First-principles data

crystal & case & functional & remark & Cl-Ga distance in the product between the atoms that were meant to bond [Å] \\
\hline
GaF3(01-12) slab at its fivefold-coordinated site & ligand transfer F* + SiCl2(CH3)2 → Cl* + SiFCl(CH3)2, which hands Cl to a top Ga atom (originally bonded to 5 F), 2.01 nm² cell & r2SCAN+rVV10 & the ligand ends on another atom & 3.87 \\
fluorinated β-Ga2O3(010), with 11.6 F per nm² & ligand transfer F* + NbCl5 → Cl* + NbFCl4, which hands Cl to a top Ga atom (originally bonded to 3 F and 2 O), 1.37 nm² cell & r2SCAN+rVV10 & the ligand ends on another atom; the surface is metastable, as it has a lower form & 3.56 \\